First-principles data

L12 LuGa3, (111) facet, t_film = 9.8 Å by PBE → electronic DOS in a window of about ±0.2 eV centered on the Fermi energy 0.440 states/eV per atom
Cu2Sb-type manganese aluminum germanide in P4/nmm, (100) facet, t_film = 9.6 Å by PBEsol → electronic DOS in a window of about ±0.2 eV centered on the Fermi energy 0.559 states/eV per atom, degree of spin polarisation around E_F -16.07 %, max. atomic spin moment m_s 2.514 μB
In4Te3 in R-3m, (10-11) surface, 3.7 Å film by LDA (remark: doubtful) → electronic DOS in a window of about ±0.2 eV centered on the Fermi energy 0.459 states/eV per atom
La3Mg in Pm-3m, (111) surface, 8.7 Å film by optB88-vdW → electronic DOS in a window of about ±0.2 eV centered on the Fermi energy 1.264 states/eV per atom
titanium (Ti), film, in (111) orientation,, ~14 Å thick, outermost Ti replaced by Ta by LDA → electronic DOS in a window of about ±0.2 eV centered on the Fermi energy 1.679 states/eV per atom
WVS4 in C2/m, sheet, 1 layer by PBE+D3(BJ) → electronic DOS in a window of about ±0.2 eV centered on the Fermi energy 0.508 states/eV per atom
Mn2As in P4/nmm, (100) surface, 8.9 Å film by WC → electronic DOS in a window of about ±0.2 eV centered on the Fermi energy 0.745 states/eV per atom, degree of spin polarisation around E_F -24.63 %, max. atomic spin moment m_s 3.358 μB
B20 manganese silicide by PBEsol → electronic DOS in a window of about ±0.2 eV centered on the Fermi energy 0.686 states/eV per atom, degree of spin polarisation around E_F -36.49 %, max. atomic spin moment m_s 0.963 μB [expt.: ordered moment 0.4 μB (B20, for Mn, approximate, helical ordered state)]
elemental iron (Fe), film, in (110) orientation,, ~8 Å thick, outermost Fe replaced by Ru by LDA → electronic DOS in a window of about ±0.2 eV centered on the Fermi energy 1.387 states/eV per atom, degree of spin polarisation around E_F 1.05 %, max. atomic spin moment m_s 2.385 μB
SrCdSi3 in I4mm, (100) facet, t_film = 4.6 Å by r²SCAN+D4 (remark: doubtful) → electronic DOS in a window of about ±0.2 eV centered on the Fermi energy 0.370 states/eV per atom
ThBi2 in P4/nmm, (100) surface, 11.3 Å film by r²SCAN → electronic DOS in a window of about ±0.2 eV centered on the Fermi energy 0.500 states/eV per atom
chromium(III) tantalate (CrTaO4) in Cmmm, (100) facet, t_film = 9.7 Å by PBEsol → electronic DOS in a window of about ±0.2 eV centered on the Fermi energy 0.410 states/eV per atom, degree of spin polarisation around E_F 67.37 %, max. atomic spin moment m_s 2.998 μB
InAu3O2 in R-3m, (0001) surface, 13.5 Å film by PBEsol → electronic DOS in a window of about ±0.2 eV centered on the Fermi energy 0.019 states/eV per atom
CsTaTe3 in P63/mmc by r²SCAN → electronic DOS in a window of about ±0.2 eV centered on the Fermi energy 0.384 states/eV per atom
Ag4Te3 in R-3m, (10-11) facet, t_film = 7.2 Å by PBE+D3(BJ) → electronic DOS in a window of about ±0.2 eV centered on the Fermi energy 0.456 states/eV per atom
ZrB12 in Fm-3m, (001) surface, 11.1 Å film by PBE → electronic DOS in a window of about ±0.2 eV centered on the Fermi energy 0.166 states/eV per atom
ZrTiSi4 in F222 by PBEsol → electronic DOS in a window of about ±0.2 eV centered on the Fermi energy 0.351 states/eV per atom
RuIr2Si6 in I4/mmm, (100) surface, 5.9 Å film by PBEsol → electronic DOS in a window of about ±0.2 eV centered on the Fermi energy 0.521 states/eV per atom
CoCuSn2 in P-3m1 by r²SCAN → electronic DOS in a window of about ±0.2 eV centered on the Fermi energy 0.601 states/eV per atom
AgCuS2 in P21/c by PBE → electronic DOS in a window of about ±0.2 eV centered on the Fermi energy 0.393 states/eV per atom
Nb2SC MAX phase, (11-20) facet, t_film = 6.5 Å by PBE → electronic DOS in a window of about ±0.2 eV centered on the Fermi energy 0.791 states/eV per atom
Li3Ag in Fm-3m, (110) facet, t_film = 6.8 Å by AM05 (remark: doubtful) → electronic DOS in a window of about ±0.2 eV centered on the Fermi energy 0.389 states/eV per atom
B19 TiPt in Pmma by PW91 → electronic DOS in a window of about ±0.2 eV centered on the Fermi energy 0.982 states/eV per atom, mean Fermi velocity ⟨v_F⟩ 3.436 10⁵ m/s
PdNiGe2 in P21/m, (010) facet, t_film = 3.5 Å by PBEsol → electronic DOS in a window of about ±0.2 eV centered on the Fermi energy 0.595 states/eV per atom
TiCrSb2 in P-3m1 by PBEsol (remark: doubtful) → electronic DOS in a window of about ±0.2 eV centered on the Fermi energy 0.508 states/eV per atom, degree of spin polarisation around E_F -11.77 %
YNi, film, in (001) orientation,, ~11 Å thick, outermost Ni replaced by Cr by PW91 → electronic DOS in a window of about ±0.2 eV centered on the Fermi energy 0.889 states/eV per atom, degree of spin polarisation around E_F -11.84 %, max. atomic spin moment m_s 4.209 μB
HfNbN2 in P-6m2 by PBE → electronic DOS in a window of about ±0.2 eV centered on the Fermi energy 0.349 states/eV per atom, mean Fermi velocity ⟨v_F⟩ 4.536 10⁵ m/s, Hill-averaged shear modulus G_H 163.7 GPa, Young's modulus (Voigt–Reuss–Hill average) 412.5 GPa, c11 530.9 GPa, c12 177.4 GPa
CeIr2P2 in P4/nmm by PBEsol (remark: doubtful) → electronic DOS in a window of about ±0.2 eV centered on the Fermi energy 0.766 states/eV per atom
nickel (Ni), film, in (110) orientation,, ~7 Å thick, outermost Ni replaced by Cu by PBEsol → electronic DOS in a window of about ±0.2 eV centered on the Fermi energy 1.219 states/eV per atom, degree of spin polarisation around E_F -74.19 %, max. atomic spin moment m_s 0.625 μB
TaNb2C3 in P-3m1 by rVV10 → electronic DOS in a window of about ±0.2 eV centered on the Fermi energy 0.344 states/eV per atom
B1 indium mononitride, (001) facet, t_film = 13.9 Å by rev-vdW-DF2 (remark: doubtful) → electronic DOS in a window of about ±0.2 eV centered on the Fermi energy 0.060 states/eV per atom
In2Bi in P-6m2, (11-20) facet, t_film = 10.9 Å by PBE → electronic DOS in a window of about ±0.2 eV centered on the Fermi energy 0.475 states/eV per atom